Calculated properties

In$_2$AlGa$_3$As$_6$ in P1 / SOGGA11 / theoretical direct gap E$_g$,dir: 0.627 eV
Ba$_2$SiGeO$_6$ in P2$_1$ / HSE / conduction-band effective mass: 0.43 m_e